formula; system; method; remark; result
Zr₂Al₂O₇ in the amorphous state; reaction Al-O + H2 → Al-H + H-O of one molecule with one Al-O bond, for cleavage of an individual 1.81 Å Al–O bond chosen for a low-lying transition state, target Al bearing 5 O, departing O shared by 1 Al and 2 Zr at 101° and 125° to that bond; transition-state theory on r2SCAN+rVV10; "not checked against measurements; a learned potential made the glass; other bonds change too; the search is unsure in glasses with a metal; the attacked bond doesn't fully break; no tunnelling or back reaction"; "lg k at 400 °C (rate constant k in s⁻¹, reactant molecule already beside the bond) 7.4; log10 of the reaction rate per bond in s⁻¹ at 400 °C, in equilibrium with the gas at 1 bar -4.2; lg k at 900 °C (rate constant k in s⁻¹, reactant molecule already beside the bond) 9.7; log10 of the reaction rate per bond in s⁻¹ at 900 °C, in equilibrium with the gas at 1 bar 0.3"
migration of the H atom deeper into Cu at its (100) surface; inward hop of the weakest-bound adsorbed H (10.2 nm⁻², 6/cell) from its most stable surface site to the most stable site ≤2.15 Å under the surface, other adatoms remaining on top, no tunneling; r2SCAN+rVV10 + harmonic transition-state theory on rescaled rev-vdW-DF2 geometries and vibrations; "not checked against measurements; metastable, as a structure with another adatom moved lies lower; a lower minimum on the outer side makes the barrier from there higher; rough, as the saddle is mainly a motion of other atoms; the saddle leads to a state with another adatom moved"; "log₁₀ rate constant (s⁻¹) at 200 °C 8.1; log₁₀ rate constant (s⁻¹) at 300 °C 9.0; log₁₀ rate constant (s⁻¹) at 400 °C 9.6"
TiSi₂O₆ in the amorphous state; reaction Si-O + NH3 → Si-NH2 + H-O of one molecule with one Si-O bond, for a representative 1.6 Å bond between the Si under attack (bound to 4 O) and the leaving-group O (bound to 1 Si and 2 Ti, at 100° and 151° to the bond); transition-state theory on r2SCAN+rVV10; "not checked against measurements; a learned potential made the glass; other bonds change too; the search is unsure in glasses with a metal; includes the molecule's move from another atom, where it may react more easily; the attacked bond doesn't fully break; no tunnelling or back reaction"; "lg k at 400 °C (rate constant k in s⁻¹, reactant molecule already beside the bond) -1.9; lg k at 900 °C (rate constant k in s⁻¹, reactant molecule already beside the bond) 4.5"
P-doped amorphous SiO2 (PSG) with eight Si atoms for every P atom (simulation cell Si₃₂P₄O₇₄); reaction P-O + HBr → P-Br + H-O of one molecule with one P-O bond, local environment of one typical 1.55 Å bond: 4 O around the attacked P, 1 P and 1 Si around the departing O, with a 152° bond angle at the latter; transition-state theory on r2SCAN+rVV10; "not checked against measurements; the glass is a bond-switching model; may be several orders of magnitude too high; rough, as the saddle's unstable mode wasn't resolved; no tunnelling or back reaction"; "lg k at 25 °C (rate constant k in s⁻¹, reactant molecule already beside the bond) -29.6; log10 of the reaction rate per bond in s⁻¹ at 25 °C, in equilibrium with the gas at 1 bar -36.3"
inward diffusive transport of O at the mixed Ni–Si termination of NiSi(010); axes b < a < c, the most weakly bound atom of an adsorbed layer of 10.4 O atoms/nm² (6 per cell), with the others left on the surface, from its most stable site on the surface to that up to 2.15 Å deep; r2SCAN+rVV10 + harmonic transition-state theory on rescaled rev-vdW-DF2 geometries and vibrations; "not checked against measurements; a whole plane shifted sideways, so it may depend on the slab's size"; "log₁₀ rate constant (s⁻¹) at 200 °C -14.7; log₁₀ rate constant (s⁻¹) at 300 °C -9.8; log₁₀ rate constant (s⁻¹) at 400 °C -6.4"
HfSiO₄ in the amorphous state; reaction Hf-O + CH3OH → Hf-OCH3 + H-O of one molecule with one Hf-O bond, scissile bond 1.98 Å, one site picked for a low-lying TS, Hf reaction center bound to 6 O, departing O bound to 1 Si and 1 Hf at 142° from the scissile bond; transition-state theory on r2SCAN+rVV10; "not checked against measurements; a learned potential made the glass; other bonds change too; the search is unsure in glasses with a metal; the attacked bond doesn't fully break; a higher saddle may lie on the way; no tunnelling or back reaction"; "lg k at 400 °C (rate constant k in s⁻¹, reactant molecule already beside the bond) 10.7; log10 of the reaction rate per bond in s⁻¹ at 400 °C, in equilibrium with the gas at 1 bar 7.4; lg k at 900 °C (rate constant k in s⁻¹, reactant molecule already beside the bond) 11.6; log10 of the reaction rate per bond in s⁻¹ at 900 °C, in equilibrium with the gas at 1 bar 5.6"
outward diffusion of N at the Mo/Si-terminated tetragonal MoSi₂(110) surface; 5.6 N/nm² adlayer (3/cell), weakest-bound atom, 2.15–4.3 Å deep → subsurface ≤ 2.15 Å deep, most stable site of each range, rest on the surface; r2SCAN+rVV10 + harmonic transition-state theory on rescaled rev-vdW-DF2 geometries and vibrations; not checked against measurements; "log₁₀ rate constant (s⁻¹) at 200 °C 7.3; log₁₀ rate constant (s⁻¹) at 300 °C 8.3; log₁₀ rate constant (s⁻¹) at 400 °C 9.1"
N diffusion into the Al-terminated θ-CuAl₂(001) surface; weakest-bound of 4 N adatoms per supercell (5.5 atoms/nm²), from its preferred subsurface site in the top 2.15 Å to its preferred site 2.15 to 5 Å below the surface, others still adsorbed; BEEF-vdW + harmonic transition-state theory on rescaled rev-vdW-DF2 geometries and vibrations; "not checked against measurements; a whole plane shifted sideways, so it may depend on the slab's size"; "log₁₀ rate constant (s⁻¹) at 200 °C 2.2; log₁₀ rate constant (s⁻¹) at 300 °C 4.1; log₁₀ rate constant (s⁻¹) at 400 °C 5.4"
inward diffusion of N at the Si/Ti-terminated Ti5Si3(0001) surface; 2.1 N atoms/nm², from its most stable site on the surface to that up to 2.15 Å deep; RPBE + harmonic transition-state theory on rescaled rev-vdW-DF2 geometries and vibrations; not checked against measurements; "log₁₀ rate constant (s⁻¹) at 200 °C 6.5; log₁₀ rate constant (s⁻¹) at 300 °C 7.6; log₁₀ rate constant (s⁻¹) at 400 °C 8.4"
SiOCN (amorphous, 11 at% H, model formula Si₄₀O₄₀N₁₈C₁₀H₁₄); reaction Si-N + CH3OH → Si-OCH3 + H-N of one molecule with one Si-N bond, one typical site, d(Si–N) = 1.78 Å, ∠Si–N–Si = 109° and 126° to this bond, attacked Si coordination 1 O + 2 N + 1 C, leaving N coordination 3 Si; transition-state theory on r2SCAN+rVV10; "not checked against measurements; the glass is a bond-switching model; may be several orders of magnitude too high; the attacked bond doesn't fully break; a higher saddle may lie on the way; no tunnelling or back reaction"; "lg k at 25 °C (rate constant k in s⁻¹, reactant molecule already beside the bond) -25.5; log10 of the reaction rate per bond in s⁻¹ at 25 °C, in equilibrium with the gas at 1 bar -32.1"
O diffusion into the Al-terminated NiAl(100) surface; weakest-bound atom of a 10.6 atoms/nm² O adlayer (7 per supercell), from its preferred adsorption site to its preferred subsurface site in the top 2.15 Å, others still adsorbed; BEEF-vdW + harmonic transition-state theory on rescaled rev-vdW-DF2 geometries and vibrations; "not checked against measurements; the layer reconstructs the surface, and other reconstructions may be lower; metastable, as a structure with a displaced host atom lies lower; a whole plane shifted sideways, so it may depend on the slab's size; rough, as the saddle is mainly a motion of other atoms; the saddle leads to a state with a displaced host atom"; "log₁₀ rate constant (s⁻¹) at 200 °C -4.2; log₁₀ rate constant (s⁻¹) at 300 °C -1.2; log₁₀ rate constant (s⁻¹) at 400 °C 0.9"
outward diffusion of B at the Si-terminated MnP-type RhSi(011) surface; axes b < a < c, 1.3 B atoms/nm², from its most stable site 2.15 to 4.3 Å deep to that up to 2.15 Å deep; r2SCAN+rVV10 + harmonic transition-state theory on rescaled rev-vdW-DF2 geometries and vibrations; not checked against measurements; "log₁₀ rate constant (s⁻¹) at 200 °C 0.4; log₁₀ rate constant (s⁻¹) at 300 °C 2.6; log₁₀ rate constant (s⁻¹) at 400 °C 4.1"
inward diffusion of O at the Si-terminated ZrSi2(021) surface; axes c < a < b, the most weakly bound atom of an adsorbed layer of 4.9 O atoms/nm² (3 per cell), with the others left on the surface, from its most stable site up to 2.58 Å deep to that 2.58 to 5.16 Å deep; r2SCAN+rVV10 + harmonic transition-state theory on rescaled rev-vdW-DF2 geometries and vibrations; not checked against measurements; "log₁₀ rate constant (s⁻¹) at 200 °C -1.2; log₁₀ rate constant (s⁻¹) at 300 °C 1.3; log₁₀ rate constant (s⁻¹) at 400 °C 3.0"
amorphous Hf2Si2O5N2; reaction Si-N + H2 → Si-H + H-N of one molecule with one Si-N bond, at one 1.71 Å bond picked for a low transition state, with the attacked Si bonded to 2 O and 2 N, and the leaving N to 1 Si and 3 Hf at angles of 84°, 123° and 134° to the bond; transition-state theory on r2SCAN+rVV10; "not checked against measurements; a learned potential made the glass; other bonds change too; may be several orders of magnitude too high; the search is unsure in glasses with a metal; rough, as the saddle's unstable mode wasn't resolved; the attacked bond doesn't fully break; a higher saddle may lie on the way; no tunnelling or back reaction"; "lg k at 25 °C (rate constant k in s⁻¹, reactant molecule already beside the bond) -9.5; log10 of the reaction rate per bond in s⁻¹ at 25 °C, in equilibrium with the gas at 1 bar -18.2"
inward diffusion of O at the Si-terminated tetragonal WSi2(112) surface; the most weakly bound atom of an adsorbed layer of 4.8 O atoms/nm² (4 per cell), with the others left on the surface, from its most stable site up to 2.15 Å deep to that 2.15 to 4.3 Å deep; BEEF-vdW + harmonic transition-state theory on rescaled rev-vdW-DF2 geometries and vibrations; "not checked against measurements; a lower route may have been missed"; "log₁₀ rate constant (s⁻¹) at 200 °C -15.0; log₁₀ rate constant (s⁻¹) at 300 °C -10.1; log₁₀ rate constant (s⁻¹) at 400 °C -6.7"
MgSiO₃ in the amorphous state; reaction Si-O + H2 → Si-H + H-O of one molecule with one Si-O bond, for a representative 1.73 Å bond between the Si under attack (bound to 4 O) and the leaving-group O (bound to 2 Si and 1 Mg, at 94° and 158° to the bond); transition-state theory on r2SCAN+rVV10; "not checked against measurements; a learned potential made the glass; other bonds change too; may be several orders of magnitude too high; the search is unsure in glasses with a metal; rough, as the saddle's unstable mode wasn't resolved; a higher saddle may lie on the way; no tunnelling or back reaction"; "lg k at 25 °C (rate constant k in s⁻¹, reactant molecule already beside the bond) -12.4; log10 of the reaction rate per bond in s⁻¹ at 25 °C, in equilibrium with the gas at 1 bar -39.1"